Calculated properties

r²SCAN run on Sr₂CuO₃ (space group Immm, No. 71), biaxial ε∥ = -2%, (010) plane finished: distance from copper to the furthest atom in its first coordination sphere = 1.991 Å, strain along the (010) plane normal = 1.353 %